| Formula | Symmetry | Method | Result |
|---|---|---|---|
| rhombohedral Ta<sub>2</sub>V<sub>3</sub>Mn | R-3m | r²SCAN | states at the Fermi level per eV per atom of its element (Ta 5d) 0.23; states at the Fermi level per eV per atom of its element (V 3d) 0.41; states at the Fermi level per eV per atom of its element (Mn 3d) 0.39 |
| Ag2As2Se5 | C2/m | r2SCAN+rVV10 | states at the Fermi level per eV per atom of its element (Ag 4d) 0.22; states at the Fermi level per eV per atom of its element (As 4s) 0.006; states at the Fermi level per eV per atom of its element (As 4p) 0.045; states at the Fermi level per eV per atom of its element (Se 4p) 0.51 |